{"formula": "tetragonal InLiO₂(100) slab", "case": "6.5 Å film", "xc": "HSE06@PBE", "E_vac − E_CBM [eV]": 3.4}
{"formula": "Mg₂CaSb₂(101̄1) slab", "sg": "No. 164", "case": "14.2 Å film", "xc": "rSCAN", "E_vac − E_CBM [eV]": 4.0}
{"formula": "Cd3SSeTe", "sg": "Imm2", "case": "(100) surface, 8.9 Å film", "xc": "PBEsol", "E_vac − E_CBM [eV]": 4.4}
{"formula": "O3-CrKS₂(112̄0) slab", "case": "5.4 Å film", "xc": "PBE", "E_vac − E_CBM [eV]": 2.8}
{"formula": "ZnCdSeTe(112̄0) slab", "sg": "No. 156", "case": "4.3 Å film", "xc": "LAK", "E_vac − E_CBM [eV]": 3.1}
{"formula": "GaAl4P5", "sg": "I-4", "case": "(100) surface, 8.6 Å film", "xc": "MS2", "E_vac − E_CBM [eV]": 4.8}
{"formula": "W₂SSe₃", "sg": "No. 12", "case": "2D form, 2 layers", "xc": "HSE06@PBE", "E_vac − E_CBM [eV]": 3.6}
{"formula": "AlN(112̄0) slab", "case": "7.8 Å film", "xc": "r2SCAN+D4", "E_vac − E_CBM [eV]": 2.5, "lab value": "AlN (wurtzite, P63mc): electron affinity = 1.9 eV (298 K)"}
{"formula": "GeCr2SiSe6", "case": "sheet", "xc": "LDA", "remark": "doubtful", "E_vac − E_CBM [eV]": 4.9}
{"formula": "LiBeAs", "sg": "P4/nmm", "case": "(001) surface, 6.1 Å film", "xc": "PBE0@PBE", "E_vac − E_CBM [eV]": 1.4}
{"formula": "AlGaO₃(112̄0) slab", "sg": "No. 148", "case": "7.4 Å film", "xc": "PBE+D3(BJ)", "E_vac − E_CBM [eV]": 5.0}
{"formula": "ZnMgO₂(010) slab", "sg": "No. 12", "case": "6.1 Å film", "xc": "LDA", "E_vac − E_CBM [eV]": 4.4}